CdS3SeZn3 (Cm, monoclinic)
functional: DFT (PBEsol)
incompressibility: 70 GPa

S4V3 (P6_3/m, hexagonal), Bi_V, 1 in 12
functional: DFT (PBEsol)
density of states N(E) averaged over approximately EF ± 0.4 eV: 0.571 states/eV per atom

CaPb2Te3 (Immm, orthorhombic)
functional: SevenNet-0 (machine-learned potential)
softest optical mode frequency at q = 0 (negative if unstable): 37.52 1/cm

AlAsGa2S2Te (Cm, monoclinic)
functional: DFT (PBEsol)
heat of formation: -0.49 eV per atom

Mg4ZnGa, (110) film, about 12 Å thick, with In for the outermost Ga
functional: HSE12
calculated band gap: 0.00 eV

ClEu2H3 (P-3m1, trigonal), I_Cl, 1 in 4
functional: LDA (VWN)
net μ_spin per cell: 55.98 μB
largest local magnetic moment (spin contribution): 6.817 μB

MgPb3S3Se (Cm, monoclinic), (010) surface plane, 10.2 Å film
functional: HSE06 hybrid DFT
calculated band gap: 1.32 eV

Th2Ge (I4/mcm), (101) surface, 11.6 Å film
functional: r2SCAN meta-GGA
average nearest-neighbor distance ⟨dNN⟩: 3.092 Å
geometric slab thickness excluding atomic radii: 9.846 Å
shortest interatomic contact: 3.012 Å

Co2Ge2Lu (I4/mmm, tetragonal), (100) surface plane, 5.8 Å film
functional: DFT (PBEsol)
electron work function: 4.34 eV

PtS6Sn2, nanosheet
functional: r2SCAN meta-GGA
conduction band minimum below the vacuum level: 4.90 eV

HfNi4 (I4/m, tetragonal)
functional: DFT (PBEsol)
density of states N(E) averaged over approximately EF ± 0.4 eV: 1.123 states/eV per atom
GH: 57.96 GPa
VRH Young's modulus: 158.6 GPa
elastic tensor component C11: 276.6 GPa
elastic tensor component C12: 144.2 GPa
elastic tensor component C13: 177.5 GPa

As3Ga4In4Sb5 (P1, triclinic), V_Ga× (site 2 of 4), 32-atom cell, from the pure elements
functional: SG4
remark: doubtful: it includes the strain energy of another functional's geometry
ΔEf: 2.26 eV

HfS2SnTe2 (P3m1, trigonal), V_S× (site 1 of 4), 36-atom cell, from the pure elements
functional: r2SCAN+D3(BJ)
ΔEf: 4.23 eV

Cu6PtZn (P4/mmm, tetragonal)
functional: DFT (PBEsol)
density of states N(E) averaged over approximately EF ± 0.4 eV: 0.286 states/eV per atom

K2Sb2SeTe3 (P1, triclinic), Se_Te× (site 2 of 3), 32-atom cell, from the pure elements
functional: r2SCAN meta-GGA
ΔEf: -0.42 eV

Y8SiTe3Se3 (R-3m)
functional: HSE06 hybrid DFT
density of states N(E) averaged over approximately EF ± 0.4 eV: 0.368 states/eV per atom

AlFe2GaRh2Ti2 (P-4m2, tetragonal), Sc_Ti (site 2 of 2), 1 in 8
functional: HSE06 hybrid DFT
calculated largest energy gap near the Fermi level: 0.963 eV
calculated energy of the lowest unoccupied state relative to the highest occupied state: 0.000 eV

Al3Mg3RhSi2 (P31m, trigonal), Mg_Al×, 54-atom cell, from the pure elements
functional: DFT-LDA
remark: doubtful: it includes the strain energy of another functional's geometry
ΔEf: 0.48 eV

CMgTi2 (R-3m, rhombohedral), N_C, 1 in 7
functional: DFT (PBEsol)
density of states N(E) averaged over approximately EF ± 0.4 eV: 0.624 states/eV per atom

Ag2Pt3 (P-3m1, trigonal), (0001) surface plane, 11.8 Å film
functional: PET-MAD-S 1.6 (machine-learned potential)
E_surf: 1.28 J/m^2

Ba2RhNi (R3m), (11-20) surface, 6.4 Å film
functional: BEEF-vdW
remark: doubtful
magnetization M: 0.10 μ_B/atom

As2Cs2Li3Na (Pm, monoclinic), V_Li× (next to 3 As, 1 Li and 2 Na), 32-atom cell, from the pure elements
functional: PET-OMat-S (machine-learned potential)
ΔEf: 0.84 eV

GeMnSc (P31m, trigonal)
functional: HSE12s
density of states N(E) averaged over approximately EF ± 0.4 eV: 0.357 states/eV per atom
spin polarisation near the Fermi level: -72.74 %
largest local magnetic moment (spin contribution): 4.296 μB

Mo6W (I4/mmm, tetragonal), Nb_Mo (site 3 of 3), 16.7% Nb
functional: r2SCAN-L
density of states N(E) averaged over approximately EF ± 0.4 eV: 0.538 states/eV per atom